Calculated properties

DD-PBE0 predicts that Cl on O's site in amorphous In-Ga oxide (In:Ga = 1:2) (remark: a learned potential made the glass; not checked against measurements) has a standard deviation over sites of the reaction energy of filling the O vacancy (from ½Cl2, charge 0 when empty and +1 when filled, Fermi level at the conduction band minimum) of 0.91 eV and a standard deviation over sites of the reaction energy of filling the O vacancy (from ½Cl2, charge +2 when empty and +1 when filled, Fermi level at the conduction band minimum) of 0.80 eV.

optB88-vdW//rev-vdW-DF2 predicts that IrSi(011) (Si termination, axes b < a < c) with a CH₃C adlayer (1.57 nm² of surface per periodic cell) (remark: not checked against measurements; the surface itself rearranges) has a mean formation energy per adsorbate (3.8 per nm², against CH4(g) and H2(g)) of 2.16 eV, a mean formation energy per adsorbate (5.1 per nm², against CH4(g) and H2(g)) of 2.13 eV, a mean formation energy per adsorbate (6.4 per nm², against CH4(g) and H2(g)) of 2.12 eV, a mean formation energy per adsorbate (7.6 per nm², against CH4(g) and H2(g)) of 2.37 eV, a mean formation energy per adsorbate (8.9 per nm², against CH4(g) and H2(g)) of 2.50 eV and a mean formation energy per adsorbate (9.5 per nm², against CH4(g) and H2(g)) of 2.67 eV.

B3LYP-D4/C-PCM predicts that the second TS in the Si-O bond-breaking reaction of the SiO₂ model cluster Si(OH)₃-OSi(OH)₃ with HF₂⁻(aq) (6 further explicit waters, etchant at 1 mol/L, associative path; at this point: Si-O breaks and H transfer) has a Si-O distance (bond to the leaving group) of 1.940 Å and a magnitude of the imaginary frequency of 489 cm-1.

RPBE//rev-vdW-DF2 predicts that Mo(CH₂CHCH₂)₄* + O* → Mo(CH₂CHCH₂)₃* + CH₂CH(CH₂)O* on Mo(110) (remark: this method puts whole depositions too far uphill) has a reaction energy (each species adsorbed separately) of -1.53 eV.

RPBE ΔSCF on r2SCAN+rVV10 geometries predicts that a surface Ru atom (bonded to H and 9 Ru; level with the adsorbate-free surface's top heavy atom; one of 3 alike) beside reacted HCl (split into Cl (on Ru) and H (on Ru)) on clean Ru(0001) surface (adsorbed at a surface density of 0.99 × 10¹⁴ per cm²) (remark: other products may be lower) has a core-level Ru 3d5/2 binding energy (from the Fermi level, calibrated to one measured line) of 279.69 eV and a core-level Ru 3d5/2 binding-energy shift (relative to the substrate's own line) of -0.31 eV.

ωB97M-V/SMD//B3LYP-D4 gives the aqueous cleavage of the Si-C bond of SiF3-CH3 (a cluster model of a low-k organosilicate) by HF2⁻ (6 further explicit waters, etchant at 1 mol/L, associative path) (remark: this method missed its lab check) a Gibbs energy of the reactant complex relative to the separated reactants (25 °C) of 32.2 kJ/mol, a Gibbs energy of the first intermediate relative to the separated reactants (adduct, 25 °C) of 10.2 kJ/mol, a Gibbs energy of the second transition state relative to the separated reactants (Si-F forms and H transfer, 25 °C) of 33.2 kJ/mol, a Gibbs energy of the second intermediate relative to the separated reactants (adduct, 25 °C) of 22.1 kJ/mol, a Gibbs energy of the third transition state relative to the separated reactants (Si-C breaks and H transfer, 25 °C) of 112.5 kJ/mol and a Gibbs energy of the product complex relative to the separated reactants (25 °C) of -89.5 kJ/mol.

harmonic transition-state theory on rev-vdW-DF2 predicts that cyclo[CH(O)CH₂CH₂CHCHCH]* + O* → cyclo[CCHCH(O)CH₂CH₂CH]* + OH* on W(110) (remark: this method missed its lab check on barriers) has a log10 of the forward rate constant in s⁻¹ (200 °C, per site at unit coverages) of -1.6, a log10 of the forward rate constant in s⁻¹ (300 °C, per site at unit coverages) of 1.0, a log10 of the forward rate constant in s⁻¹ (400 °C, per site at unit coverages) of 2.8 and a log10 of the backward rate constant in s⁻¹ (300 °C, per site at unit coverages) of 6.8.

rev-vdW-DF2 gives CHOH adsorbed on N-terminated ε-TaN(10-11) (remark: some starts fell apart, so it may be short-lived) a shortest bond from adsorbate C to surface Ta of 2.24 Å, a shortest bond from adsorbate O to surface Ta of 2.15 Å, a C-H bond length within the adsorbate of 1.10 Å, a C-O bond length within the adsorbate of 1.54 Å and a O-H bond length within the adsorbate of 0.98 Å.

r2SCAN + harmonic transition-state theory gives near-interface Si dangling bond (back bonds: 2 N, 1 O) in Si₂N₂O on Si(001) (3.5 Å into the amorphous Si2N2O from interface 1, total charge 0, reaction: Si• + HF → Si-F + H) (remark: one path at one site in one model; the released atom ends up bonded, not free; an end point may not be fully relaxed; only H's modes are counted; no tunnelling; not checked against measurements) a kinetic isotope effect on the forward rate, hydrogen over deuterium (at 125 °C) of 4.4, a kinetic isotope effect on the forward rate, hydrogen over deuterium (at 400 °C) of 2.6, a kinetic isotope effect on the reverse rate, hydrogen over deuterium (at 125 °C) of 1.4 and a kinetic isotope effect on the reverse rate, hydrogen over deuterium (at 400 °C) of 1.4.

r2SCAN+rVV10 predicts that polar orthorhombic (Pca21) Hf0.5Zr0.5O2 with Sr on 3.12% of the cation sites and compensating vacancies on 1.56% of the O sites ((001) film at 0% biaxial strain, one quasi-random Zr16Hf15SrO63 cell, single domain, axis 1 the long one and 3 along the polarization as counted from fluorite) (remark: not checked against measurements) has a piezoelectric constant e33 of -1.49 C/m², a piezoelectric constant e31 of -1.44 C/m², a piezoelectric constant e32 of -1.72 C/m², a piezoelectric constant e15 of -0.24 C/m² and a piezoelectric constant e24 of 0.61 C/m².

r2SCAN gives a Zn atom (with a share of the trapped electrons; neighbours O at 1.87 and 2.07 Å; H at 2.20 Å; nearest metal Ga at 2.32 Å; 1.87 Å from the defect) at an O vacancy holding one H (charge -1; as H on metal; the missing O was bonded to 1 Ga and 2 Zn; nearest metals Zn at 1.9 Å, Ga at 2.0 Å, Zn at 2.1 Å, Ga at 2.6 Å and Zn at 2.9 Å) in amorphous InGaZnO4 (remark: not checked against measurements; a learned potential made the glass; metals trap two of the electrons, and in HSE06 such forms are almost never as stable as charge +1; includes a lasting rearrangement of the glass; without the cell's charged background, about 0.2 eV higher per unit of positive charge; with the core hole its sign may differ) an initial-state Zn 1s binding-energy shift (relative to its element's mean in the defect-free film) of 1.21 eV and an initial-state Zn 1s binding-energy shift (relative to the same atom without the defect) of 0.40 eV.

HSE06 on r2SCAN geometries predicts that a Ga atom (bonded to 5 O; 3.26 Å from the defect) at interstitial H (charge +1; as a hydroxyl; nearest metals Ga at 2.3 Å, Ga at 2.5 Å, Zn at 2.7 Å, Ga at 3.3 Å and In at 3.3 Å) in amorphous multicomponent oxide with In, Ga and Zn cations in a mole ratio of 2:1:2 (remark: such values missed their lab check; a learned potential made the glass; includes a lasting rearrangement of the glass) has a quadrupole coupling C_Q of ⁷¹Ga of 26.0 MHz.

rev-vdW-DF2 predicts that adsorbed AlCl on Al/Ir-terminated IrAl(110) has a zero-point energy change on adsorption of 0.05 eV, a net Bader charge on the adsorbate of 1.12 e, a work function change on adsorption (one adsorbate per 1.02 nm²) of 0.25 eV and a highest harmonic wavenumber of the adsorbate of 575 cm-1.

B2GP-PLYP-D3(BJ)//ωB97X-D3(BJ) predicts that gaseous Hf(NEt2)3 (name: tris(diethylamido)hafnium) (remark: not checked against measurements) has a vertical ionization energy of 5.08 eV and an adiabatic ionization energy (the cation is rearranged) of 4.54 eV.

ωB97M-V//r2SCAN+rVV10 gives MoOCl4 adsorbed on a full inhibitor layer of ethanol (bound by EtOH + OH* → C2H5O* + H2O; 3.4 per nm²), less one molecule per cell, on amorphous SiO2 with 4.1 OH per nm² (1.45 nm² cell) (remark: not checked against measurements; one patch of a glass that a learned potential made; the slab has a lower form) a molecular adsorption energy (negative if bound) of -1.05 eV.

HISS predicts that Cl on O's site in amorphous In-Zn oxide (In:Zn = 1:2) (at an O site originally bonded to Zn at 1.95 Å, Zn at 2.03 Å, In at 2.12 Å, In at 2.51 Å, Fermi level at the conduction band minimum, against ½Cl2 and ½O2) (remark: a learned potential made the glass; not checked against measurements; one site in one model) has a formation energy (charge +1) of 1.18 eV.

r2SCAN with HSE06 band edges + a hydrogenic model with r2SCAN's band mass predicts that substitutional iodine on the carbon site in β-SiC has a transition level above valence band (+1/0) of 2.19 eV and a transition level below conduction band (+1/0) of 0.04 eV.

r2SCAN+rVV10 predicts that the etch step (*Si)SiCl3 + *Si-Cl → *Si-*Si + SiCl4(g), where the two that stay were already bonded before the step (SiCl4 leaving, with a neighbour's Cl; once the site has reacted with 2 HCl) on Cl-terminated Si(100)-(2×1), one Cl per dimer atom (simulation cell with a 1.18 nm² cross-section parallel to the surface) (remark: includes the strain of a crowded layer) has a Si-Cl distance at the transition state (a bond that the reaction forms) of 2.33 Å, a Si-Cl distance at the transition state (a bond that the reaction breaks) of 2.22 Å, a Si-Si distance at the transition state (a bond that the reaction breaks) of 3.61 Å and a lower bound on the transition state's imaginary frequency of 135 cm-1.

ωB97M-V//ωB97X-D3(BJ) gives SiFClBr⁺ → SiFBr⁺ + Cl (gas phase) (remark: not checked against measurements) a dissociation energy at 0 K of 4.58 eV.

r2SCAN+rVV10 gives polar orthorhombic (Pca21) HfO2 with Zr on 50% of the cation sites, with the dopants filling adjacent cation planes in turn, normal to the polar phase's c axis (stress-free, Hf16Zr16O64 cell) a density of 8.272 g/cm³ and an effective polar phonon frequency of 310 cm-1.

transition-state theory on HSE06-D3(BJ)//r2SCAN+rVV10 gives HfCl4 adsorbed on a full inhibitor layer of trimethoxy(propyl)silane (bound by Si(nPr)(OMe)3 + H* → SiC5H13O2* + CH4O; 2.0 per nm²) on amorphous TiO2 with 4.1 OH per nm² (1.46 nm² cell, gas at 10 Pa) (remark: not checked against measurements; it binds more strongly between the inhibitors; one patch of a glass that a learned potential made; with estimated vibrations) a log10 of the equilibrium fractional coverage by the intact molecule, ignoring reactions (250 °C) of -0.9.

ωB97M-V//ωB97X-D3(BJ) gives gaseous V(CF3)Cl3 (name: trichloro(trifluoromethyl)vanadium) (remark: not checked against measurements) a vertical ionization energy of 9.87 eV, an adiabatic ionization energy of 9.56 eV, a vertical electron affinity of 3.71 eV, an adiabatic electron affinity of 4.30 eV and an anion vertical detachment energy of 4.79 eV.

binary-encounter-Bethe (BEB) theory on Hartree-Fock orbitals with an ωB97M-V threshold gives gaseous B(CH2tBu)Cl2 (name: dichloro(neopentyl)borane) (remark: not checked against measurements) a peak total electron-impact ionization cross section of 20.4 Å² and an electron energy at the peak of the ionization cross section of 74 eV.

ωB97M-V//ωB97X-D3(BJ) predicts that gas-phase NbI₄ fragmenting into NbI₃ and atomic iodine (remark: not checked against measurements) has a bond dissociation energy at 0 K of 2.59 eV.

r2SCAN+rVV10 gives the reaction AcOH → OAc* + H* (by O-H scission; AcOH = acetic acid) on clean Pt(111) surface (cell footprint 1.07 nm²) (remark: its electronic state is in doubt) a Bader charge of the reacting H atom at the transition state of 0.23 e.

r2SCAN gives chlorine on a copper site at a coherent twin boundary (CTB) on (111) in Cu (Fm3̄m) (remark: this method missed its lab check) a change in the fault energy per 1% of sites (estimated for a dilute random solution) of -3.8 mJ/m².

RPBE gives O migration along the fcc Rh Σ11 (113)[11̄0] symmetric tilt GB (remark: the same calculation in r2SCAN missed its lab check) a segregation energy from its most stable site in bulk Rh (negative if bound) of -0.55 eV.

ωB97M-V//PBE0-D3(BJ) predicts that the gas-phase reaction AlMe2(CF3) → AlMe2 + CF3 (remark: not checked against measurements) has a bond dissociation enthalpy at 298 K of 358.9 kJ/mol, a Gibbs energy of reaction at 298 K and 1 bar of 313 kJ/mol, a Gibbs energy of reaction at 500 K and 1 bar of 280 kJ/mol and a Gibbs energy of reaction at 700 K and 1 bar of 248 kJ/mol.

r2SCAN + T-matrix and Boltzmann transport predicts that substitutional sulfur on the oxygen site in wurtzite ZnO (uncharged defects, concentration 1×10^20 cm^-3) (remark: this method missed its lab check; the longest shear waves are probably too slow) has a mean phonon-defect scattering rate from the force-constant change alone (0.5 THz) of 0.0098 ns⁻¹ and a mean phonon-defect scattering rate from the force-constant change alone (1 THz) of 0.13 ns⁻¹.

r2SCAN gives Ag on Ta's site in amorphous Ru50Ta50 (mean over sites) (remark: this method missed its lab check; a learned potential made the glass; only 2 sites gave a value; sites were chosen for an easy hop of the host's atom) an activation energy of the vacancy hop relative to Ta's own (barrier difference less binding) of -0.27 eV.

rev-vdW-DF2 predicts that Ni(100) with adsorbed HfCl₄ and no other surface species or termination layer (1.04 intact molecules per nm²) has a shortest bond from adsorbate Hf to surface Ni of 2.30 Å.

HSE06 on r2SCAN+rVV10 geometries predicts that polar orthorhombic (Pca21) ZrO2 with uncompensated vacancies on 1.56% of the O sites (stress-free, Zr32O63 cell) (remark: not checked against measurements) has a calculated band gap (counting any defect levels) of 2.3 eV.